formula	case	theory	remark	result
bare amorphous InGaZnO4	surface O atom (bonded to 2 Ga, and to Ti of the adsorbate; 0.2 Å below the adsorbate-free surface's top heavy atom) beside intact adsorbed Ti(NMe2)4, coverage 0.86 per nm²	HSE06 ΔSCF on r²SCAN+rVV10 geometries	its lab check passed, but had no case like this; one small patch, and a learned potential made the glass; at best metastable, as a reacted form is lower	binding energy E_b of the oxygen 1s level with respect to the vacuum level of the surface without adsorbates (calibrated to one measured line) 535.94 eV; E_B(O 1s) − E_B(substrate O 1s) -0.10 eV
amorphous Al2O3 bearing 7.2 OH groups per square nanometer	surface O atom (bonded to 3 Al, and to Ta of the adsorbate; 1.7 Å below the adsorbate-free surface's top heavy atom) beside intact adsorbed TaF5, coverage = 0.90/nm2	r²SCAN ΔSCF on r²SCAN+rVV10 geometries	its lab check passed, but had no case like this; one small patch, and a learned potential made the glass; the surface is metastable, as it has a lower form; a bond of the surface opens	binding energy E_b of the oxygen 1s level with respect to the vacuum level of the surface without adsorbates (calibrated to one measured line) 536.12 eV; E_B(O 1s) − E_B(substrate O 1s) 0.09 eV; O 1s initial-state shift vs. the substrate line 0.22 eV; O 1s final-state shift vs. the substrate line -0.13 eV
Ru(0001), with a quarter layer of O in hcp hollows (2×2)	O atom (bonded to C, and to Ru of the surface) of intact adsorbed HCOOH, coverage 0.99 per nm²	RPBE ΔSCF on r²SCAN+rVV10 geometries	-	BE(O 1s) relative to the Fermi edge with single-line experimental calibration 532.12 eV
hydroxylated (-111) surface of monoclinic HfO2 with 2.3 terminal and 2.3 bridging OH groups per nm²	surface O atom (bonded to 2 Hf, and to Al of the adsorbate; 0.7 Å below the adsorbate-free surface's top heavy atom) beside the adsorbed product of the step O-H* + AlEt3 → O-AlEt2* + C2H6, coverage = 0.76/nm2	PBEsol ΔSCF on r²SCAN+rVV10 geometries	its lab check passed, but had no case like this; the product may have lower forms	binding energy E_b of the oxygen 1s level with respect to the vacuum level of the surface without adsorbates (calibrated to one measured line) 535.26 eV; E_B(O 1s) − E_B(substrate O 1s) -0.09 eV
low-cristobalite SiO2 (101) facet terminated by single silanols at 4.9/nm²	O atom (in C3H11HfO6Ti; bonded to H and Hf; one of 2 alike) of the adsorbed product of the step Hf-O-H* + Ti(OMe)4 → Hf-O-Ti(OMe)3* + MeOH (earlier: HfCl4 binds at O-H and loses Cl as HCl, then H2O replaces the grafted group's Cl with OH, releasing HCl (three times)), coverage = 0.61/nm2	r²SCAN ΔSCF on r²SCAN+rVV10 geometries	its lab check passed, but had no case like this; the product may have lower forms	binding energy E_b of the oxygen 1s level with respect to the vacuum level of the surface without adsorbates (calibrated to one measured line) 537.43 eV; E_B(O 1s) − E_B(substrate O 1s) -0.55 eV; O 1s initial-state shift vs. the substrate line -0.56 eV; O 1s final-state shift vs. the substrate line 0.01 eV
MgO(111) after surface hydroxylation, with 13.1 OH/nm² in bridging positions	surface O atom (bonded to H and 3 Mg, and to Mo of the adsorbate; 0.1 Å above the adsorbate-free surface's top heavy atom; one of 2 alike) beside the adsorbed product of the step O-H* + MoO2Cl2 → O-MoO2Cl* + HCl, coverage = 1.09/nm2	HSE06 ΔSCF on r²SCAN+rVV10 geometries	its lab check passed, but had no case like this; the product may have lower forms	binding energy E_b of the oxygen 1s level with respect to the vacuum level of the surface without adsorbates (calibrated to one measured line) 534.29 eV; E_B(O 1s) − E_B(substrate O 1s) 2.20 eV
clean monoclinic ZrO2(-111) surface	surface O atom (bonded to 2 Zr, and to Si of the adsorbate; 0.2 Å above the adsorbate-free surface's top heavy atom) beside reacted SiCl4 (split into Cl3Si (on O and Zr) and Cl (on Zr)), coverage = 0.75/nm2	r²SCAN ΔSCF on r²SCAN+rVV10 geometries	its lab check passed, but had no case like this; other products may be lower	binding energy E_b of the oxygen 1s level with respect to the vacuum level of the surface without adsorbates (calibrated to one measured line) 536.71 eV; E_B(O 1s) − E_B(substrate O 1s) 1.56 eV; O 1s initial-state shift vs. the substrate line 0.74 eV; O 1s final-state shift vs. the substrate line 0.82 eV
amorphous ZrO2 between TiN(001) electrodes with 5.2 more O per nm²	O atom (bonded to 2 Ti at 1.90 to 2.03 Å and 1 Zr at 2.11 Å; 1.8 Å into the amorphous ZrO2 from the electrode's outer plane) in a stack	PBEsol ΔSCF on r²SCAN geometries	atoms' shifts narrowly missed their lab check; one small model of the interface; the oxide's binding energies are probably too high	O 1s XPS peak position in binding energy (E_F = 0, calibrated to one measured peak) 529.70 eV
clean Mo(110)	O atom (bonded to C, and to 2 Mo of the surface; one of 2 alike) of intact adsorbed CO2, coverage = 0.89/nm2	PBEsol ΔSCF on r²SCAN+rVV10 geometries	at best metastable, as a reacted form is lower	BE(O 1s) relative to the Fermi edge with single-line experimental calibration 531.23 eV
clean Ta(110)	O atom (in OH; bonded to H, and to 3 Ta of the surface) of reacted H2O (split into OH (on Ta) and H (on Ta)), coverage = 0.81/nm2	r²SCAN ΔSCF on r²SCAN+rVV10 geometries	other products may be lower	BE(O 1s) relative to the Fermi edge with single-line experimental calibration 532.75 eV
bare (100)-oriented silicon surface with asymmetric dimers in a primitive (2×2) pattern	O atom (in OS; bonded to S, and to Si of the surface) of reacted SOCl2 (split into OS (on Si) and 2 × Cl (on Si)), coverage = 0.85/nm2	HSE06 ΔSCF on r²SCAN+rVV10 geometries	its lab check passed, but had no case like this; other products may be lower	binding energy E_b of the oxygen 1s level with respect to the vacuum level of the surface without adsorbates (calibrated to one measured line) 536.29 eV
hydroxylated hexagonal La2O3(0001), with 10.0 OH per nm²	O atom (in ClMoO2; bonded to Mo) of the adsorbed product of the step O-H* + MoO2Cl2 → O-MoO2Cl* + HCl, coverage 0.83 per nm²	HSE06 ΔSCF on r²SCAN+rVV10 geometries	its lab check passed, but had no case like this; one of several forms of this termination; the surface is metastable, as it has a lower form; the product may have lower forms; a little less sure, as it converged slowly	binding energy E_b of the oxygen 1s level with respect to the vacuum level of the surface without adsorbates (calibrated to one measured line) 534.63 eV
Al2O3 on the As-terminated In0.5Ga0.5As(001) surface	mean line of the regular O atoms inside the amorphous Al2O3 in a stack	PBEsol ΔSCF on HSE06 geometries	one small model of the interface; the alloy is an ordered stand-in	energy separation between the O 1s core level and the In0.5Ga0.5As VBM, after calibration to one experimental XPS peak 532.46 eV
clean RuAl(110)	O atom (in C5CrO5; bonded to C and Cr) of reacted Cr(CO)6 (split into C5CrO5 (on Al and Ru) and CO (on Al and Ru)), coverage = 1.00/nm2	PBEsol ΔSCF on r²SCAN+rVV10 geometries	its lab check passed, but had no case like this; other products may be lower	BE(O 1s) relative to the Fermi edge with single-line experimental calibration 531.13 eV
hydroxylated rutile SnO2(110), with 4.7 terminal OH and 4.7 bridging OH per nm²	surface O atom (bonded to 3 Sn; 2.2 Å below the surface's top heavy atom; one of 6 alike)	HSE06 ΔSCF on r²SCAN+rVV10 geometries	its lab check passed, but had no case like this	O 1s photoelectron peak position on a vacuum-referenced binding-energy scale calibrated with one experimental line 536.04 eV; E_B(O 1s) − E_B(substrate O 1s) 0.01 eV
(001)-oriented monoclinic HfO2 between (001)-oriented TaC electrodes	O atom (bonded to 3 Hf at 2.02 to 2.38 Å and 1 Ta at 2.20 Å; 2.1 Å into the monoclinic HfO2(001) from the electrode's outer plane) in a stack	LAK ΔSCF on r²SCAN geometries	atoms' shifts narrowly missed their lab check; one small model of the interface; the oxide's binding energies are probably too high	O 1s XPS peak position in binding energy (E_F = 0, calibrated to one measured peak) 531.41 eV
(111) surface of iridium with 25% of its fcc hollows occupied by oxygen in a 2×2 superstructure	O atom (in CO; bonded to C) of reacted COS (split into CO (on Ir) and S (on Ir)), coverage = 0.98/nm2	RPBE ΔSCF on r²SCAN+rVV10 geometries	its lab check passed, but had no case like this; other products may be lower	BE(O 1s) relative to the Fermi edge with single-line experimental calibration 532.13 eV
hydroxyl-terminated wurtzite ZnO(0001) with bridging OH at a surface density of 5.6 nm⁻²	surface O atom (bonded to 2 H and Zn; donating an H bond to O, donating an H bond to S; 0.6 Å above the adsorbate-free surface's top heavy atom) beside reacted EtSH (split into C2H5S (on Zn) and H (on O)), coverage = 0.92/nm2	r²SCAN ΔSCF on r²SCAN+rVV10 geometries	its lab check passed, but had no case like this; the slab has an unscreened polarization field; the slab's own field lowers the top's lines by roughly 0.2 eV against the substrate's; other products may be lower	binding energy E_b of the oxygen 1s level with respect to the vacuum level of the surface without adsorbates (calibrated to one measured line) 535.90 eV; E_B(O 1s) − E_B(substrate O 1s) 2.62 eV; O 1s initial-state shift vs. the substrate line 1.05 eV
gaseous ethoxytrimethylsilane (SiMe3(OEt))	O atom (bonded to C and Si), isolated gas-phase molecule	PBEsol ΔSCF on r²SCAN+rVV10 geometries	-	O 1s photoelectron peak position on a vacuum-referenced binding-energy scale calibrated with one experimental line 537.43 eV; O 1s XPS peak shift in binding energy, referenced to O with 2 bonded H neighbours in H2O vapour -2.47 eV
distorted, bare (100) slab of cubic TaN	O atom (bonded to C, and to Ta of the surface; accepting an H bond from O) of intact adsorbed hexafluoroacetylacetone (enol), coverage = 0.65/nm2	PBEsol ΔSCF on r²SCAN+rVV10 geometries	its lab check passed, but had no case like this; the thin slab distorts; the surface is metastable, as it has a lower form; the slab is probably too thin, so it may be 0.4 eV off	BE(O 1s) relative to the Fermi edge with single-line experimental calibration 532.02 eV
gaseous dimanganese decacarbonyl (Mn2(CO)10)	O atom (bonded to C; one of 10 alike), isolated gas-phase molecule	RPBE ΔSCF on r²SCAN+rVV10 geometries	its lab check passed, but lacked some of these elements	O 1s photoelectron peak position on a vacuum-referenced binding-energy scale calibrated with one experimental line 539.63 eV; O 1s XPS peak shift in binding energy, referenced to O with 2 bonded H neighbours in H2O vapour -0.27 eV
metal-insulator-metal stack (amorphous Al2O3, TiN(001) electrodes)	O atom (bonded to 3 Al at 1.80 to 2.02 Å and 1 Ti at 2.10 Å; 2.0 Å into the amorphous Al2O3 from the electrode's outer plane) in a stack	r²SCAN ΔSCF	atoms' shifts narrowly missed their lab check; one small model of the interface; the stack has a lower, rebuilt form; the oxide's binding energies are probably too high	O 1s XPS peak position in binding energy (E_F = 0, calibrated to one measured peak) 531.85 eV
amorphous Al2O3 sandwiched between TaN(001) electrodes with 4.8 additional O atoms/nm²	O atom (bonded to 1 Al at 1.75 Å and 1 Ta at 1.86 Å with an angle of 132°; 3.4 Å from the defect's centre; 2.0 Å into the amorphous Al2O3 from the electrode's outer plane) at an O vacancy (2.0 Å into the amorphous Al2O3 from the electrode's outer plane) in a stack	LAK ΔSCF on r²SCAN geometries	atoms' shifts narrowly missed their lab check; one small model of the interface; the stack has a lower, rebuilt form; a lower structure may be missing; the oxide's binding energies are probably too high	O 1s XPS peak position in binding energy (E_F = 0, calibrated to one measured peak) 531.01 eV
clean W(110)	O atom (bonded to N, and to W of the surface) of intact adsorbed NO, coverage = 0.88/nm2	PBEsol ΔSCF on r²SCAN+rVV10 geometries	its lab check passed, but had no case like this; at best metastable, as a reacted form is lower	BE(O 1s) relative to the Fermi edge with single-line experimental calibration 530.99 eV
TiN(001)/m-HfO2(010)/TiN(001) stack with 3.7 extra O atoms per nm²	O atom (bonded to 1 Ti at 1.95 Å and 2 Hf at 2.12 to 2.21 Å; 3.1 Å from the defect's centre; 2.1 Å into the monoclinic HfO2(010) from the electrode's outer plane) at C on N's site (in the electrode's outer plane) in a stack	r²SCAN ΔSCF	atoms' shifts narrowly missed their lab check; one small model of the interface; the oxide's binding energies are probably too high	O 1s XPS peak position in binding energy (E_F = 0, calibrated to one measured peak) 530.30 eV
W(110)/a-HfO2/W(110) stack with 6.2 extra O atoms per nm²	O atom (bonded to 3 Hf at 2.07 to 2.23 Å; 5.0 Å into the amorphous HfO2 from the electrode's outer plane) in a stack	r²SCAN ΔSCF	atoms' shifts narrowly missed their lab check; one small model of the interface; the stack has a lower, rebuilt form; the oxide's binding energies are probably too high	O 1s XPS peak position in binding energy (E_F = 0, calibrated to one measured peak) 531.01 eV
TiN(111)/Hf0.5Zr0.5O2/TiN(111) heterostructure with an orthorhombic Hf0.5Zr0.5O2 layer	mean line of the regular O atoms 3 to 5.5 Å from the metal in the orthorhombic Hf0.5Zr0.5O2 in a stack	r²SCAN ΔSCF	one small model of the interface; the oxide's binding energies are probably too high	O 1s XPS peak position in binding energy (E_F = 0, calibrated to one measured peak) 531.57 eV
gaseous propionic acid (EtCOOH)	O atom (bonded to C), isolated molecule	r²SCAN ΔSCF on r²SCAN+rVV10 geometries	-	O 1s photoelectron peak position on a vacuum-referenced binding-energy scale calibrated with one experimental line 538.06 eV; O 1s XPS peak shift in binding energy, referenced to O with 2 bonded H neighbours in H2O vapour -1.84 eV; initial-state O 1s chemical shift referenced to O bonded to 2 H atoms in the free H2O molecule -0.34 eV; core-hole screening part of the O 1s CLS relative to O coordinated to 2 H in an isolated H2O molecule -1.50 eV
clean Cu(111)	O atom (bonded to N) of intact adsorbed NO, coverage = 1.14/nm2	PBEsol ΔSCF on r²SCAN+rVV10 geometries	-	BE(O 1s) relative to the Fermi edge with single-line experimental calibration 530.74 eV
bare (100)-oriented germanium surface with asymmetric dimers in a primitive (2×2) pattern	O atom (in ClMoO2; bonded to Mo, and to Ge of the surface) of the adsorbed product of the step MoO2Cl2 → MoO2Cl* + Cl*, coverage = 0.78/nm2	r²SCAN ΔSCF on r²SCAN+rVV10 geometries	its lab check passed, but had no case like this; the product may have lower forms; less sure, as electrons probably drifted into a level that the hole pulls down	binding energy E_b of the oxygen 1s level with respect to the vacuum level of the surface without adsorbates (calibrated to one measured line) 535.13 eV
bare Rh(111)	O atom (in CO; bonded to C) of the adsorbed product of the step Ru(dmbd)(CO)3 → Ru(dmbd)(CO)2* + CO* (dmbd = 2,3-dimethylbutadiene), coverage 1.01 per nm²	r²SCAN ΔSCF on r²SCAN+rVV10 geometries	its lab check passed, but had no case like this; the product may have lower forms	BE(O 1s) relative to the Fermi edge with single-line experimental calibration 530.40 eV
hydroxylated (001) face of anatase-phase TiO2 bearing 4.7 terminal OH groups per square nanometer	surface O atom (bonded to Ti; accepting an H bond from N, accepting 2 H bonds from O; 0.2 Å below the adsorbate-free surface's top heavy atom) beside reacted NH3 (turned into NH4 (with H from the slab, with no bond to the surface)), coverage = 0.78/nm2	HSE06 ΔSCF on r²SCAN+rVV10 geometries	the real surface's full reconstruction is left out; other products may be lower	binding energy E_b of the oxygen 1s level with respect to the vacuum level of the surface without adsorbates (calibrated to one measured line) 535.31 eV; E_B(O 1s) − E_B(substrate O 1s) -0.45 eV